{"compound": "Ba2In7Sn", "space_group": "P-4m2", "system": "under 0.5 GPa pressure", "method": "DFT (PBEsol)", "remark": "doubtful", "density of states within about 0.2 eV of the Fermi level [states/eV per atom]": 0.282}
{"compound": "AgCu4CoSn2", "space_group": "Pmm2", "method": "DFT (PBEsol)", "density of states within about 0.2 eV of the Fermi level [states/eV per atom]": 0.546, "spin polarisation near the Fermi level [%]": -21.38, "largest spin moment on one atom [μB]": 0.523}
{"compound": "CoAu2Al2", "space_group": "I4/mmm", "method": "AM05", "density of states within about 0.2 eV of the Fermi level [states/eV per atom]": 1.003, "spin polarisation near the Fermi level [%]": -63.32, "largest spin moment on one atom [μB]": 1.646}
{"compound": "SrAlBi2", "space_group": "P4/mmm", "method": "r²SCAN+SOC", "density of states within about 0.2 eV of the Fermi level [states/eV per atom]": 0.408, "mean Fermi velocity [10⁵ m/s]": 6.980}
{"compound": "Zr2TaVGe2", "space_group": "Immm", "method": "r2SCAN meta-GGA", "density of states within about 0.2 eV of the Fermi level [states/eV per atom]": 0.456}
{"compound": "RuFe2ZnC", "space_group": "P4/mmm", "system": "under uniaxial strain of +3.6% in the [001] direction, other dimensions fixed", "method": "DFT (PBEsol)", "density of states within about 0.2 eV of the Fermi level [states/eV per atom]": 0.675, "spin polarisation near the Fermi level [%]": -53.87, "largest spin moment on one atom [μB]": 1.913, "magnetocrystalline anisotropy (positive for an easy axis) [meV/atom]": 0.299, "magnetocrystalline anisotropy per volume (positive for an easy axis) [MJ/m³]": 4.110, "orbital moment of the most magnetic element [μB]": 0.062}
{"compound": "B19 TiPt", "system": "-2% isotropic strain within the (100) plane", "method": "r2SCAN meta-GGA", "density of states within about 0.2 eV of the Fermi level [states/eV per atom]": 0.818, "mean Fermi velocity [10⁵ m/s]": 4.014, "energy relative to the unstrained cell [meV/atom]": 15.65, "mean in-plane stress, positive in tension [GPa]": -8.171}
{"compound": "Hf4Zr2CoBi2", "space_group": "Amm2", "method": "HISS", "density of states within about 0.2 eV of the Fermi level [states/eV per atom]": 0.436}
{"compound": "NpAu2Ge2", "space_group": "I4/mmm", "system": "uniaxial strain ε = +0.75% along [100]", "method": "AM05", "remark": "not the ground state", "density of states within about 0.2 eV of the Fermi level [states/eV per atom]": 2.240, "spin polarisation near the Fermi level [%]": 88.26, "largest spin moment on one atom [μB]": 3.887}
{"compound": "Fe5RuPd4", "space_group": "Cmmm", "method": "DFT (PBEsol)", "density of states within about 0.2 eV of the Fermi level [states/eV per atom]": 0.957, "spin polarisation near the Fermi level [%]": -9.94, "largest spin moment on one atom [μB]": 2.869}
{"compound": "WSnS2Se2", "space_group": "P-3m1", "method": "r²SCAN-L", "density of states within about 0.2 eV of the Fermi level [states/eV per atom]": 0.263}
{"compound": "FeNi2Te4", "space_group": "C2/m", "system": "-0.5% isotropic strain within the (100) plane", "method": "DFT (PBEsol)", "density of states within about 0.2 eV of the Fermi level [states/eV per atom]": 0.799, "spin polarisation near the Fermi level [%]": -5.79, "largest spin moment on one atom [μB]": 0.215, "energy relative to the unstrained cell [meV/atom]": 0.445, "mean in-plane stress, positive in tension [GPa]": -0.769}
{"compound": "Au4Ga3Bi3", "space_group": "P3m1", "system": "+1% isotropic strain within the (0001) plane", "method": "HSE06 hybrid DFT", "density of states within about 0.2 eV of the Fermi level [states/eV per atom]": 0.340, "energy relative to the unstrained cell [meV/atom]": 1.538, "mean in-plane stress, positive in tension [GPa]": 0.891}
{"compound": "AuAg8", "space_group": "I4/mmm", "system": "+1% isotropic strain within the (001) plane", "method": "r2SCAN meta-GGA", "density of states within about 0.2 eV of the Fermi level [states/eV per atom]": 0.257, "energy relative to the unstrained cell [meV/atom]": 0.780, "mean in-plane stress, positive in tension [GPa]": 0.864}
{"compound": "RhSi2", "space_group": "Fm-3m", "system": "in the unit cell of RhGe2", "method": "DFT-LDA", "density of states within about 0.2 eV of the Fermi level [states/eV per atom]": 0.388, "mean Fermi velocity [10⁵ m/s]": 7.377}
{"compound": "Ta3Cu5", "space_group": "P4/mmm", "method": "HSE06 hybrid DFT", "density of states within about 0.2 eV of the Fermi level [states/eV per atom]": 0.605}
{"compound": "Fe5SnAl4", "space_group": "P4/mmm", "method": "DFT-LDA", "density of states within about 0.2 eV of the Fermi level [states/eV per atom]": 1.047, "spin polarisation near the Fermi level [%]": -52.77, "largest spin moment on one atom [μB]": 0.710}
{"compound": "LaNiCuSi2", "space_group": "P4/nmm", "method": "r2SCAN meta-GGA", "density of states within about 0.2 eV of the Fermi level [states/eV per atom]": 0.366}
{"compound": "CePtPO", "space_group": "P4/nmm", "system": "at 4 GPa", "method": "DFT (PBEsol)", "remark": "doubtful: the average over energy may be far from the value at the Fermi level itself, and can even change the other way", "density of states within about 0.2 eV of the Fermi level [states/eV per atom]": 1.094}
{"compound": "Ta2Au2C", "space_group": "R-3m", "method": "WC", "density of states within about 0.2 eV of the Fermi level [states/eV per atom]": 0.484}
{"compound": "Ga4SeS3", "space_group": "Cmmm", "method": "DFT (PBEsol)", "density of states within about 0.2 eV of the Fermi level [states/eV per atom]": 0.403}
{"compound": "Pt6InAl", "space_group": "P4/mmm", "method": "HSE06 hybrid DFT", "density of states within about 0.2 eV of the Fermi level [states/eV per atom]": 0.570}
{"compound": "Ti6IrS2", "space_group": "P-62m", "method": "vdW-DF", "density of states within about 0.2 eV of the Fermi level [states/eV per atom]": 0.618}
{"compound": "TaTi2C", "space_group": "Cmmm", "system": "in the unit cell of HfTi2C", "method": "DFT (PBEsol)", "density of states within about 0.2 eV of the Fermi level [states/eV per atom]": 0.734, "mean Fermi velocity [10⁵ m/s]": 2.601}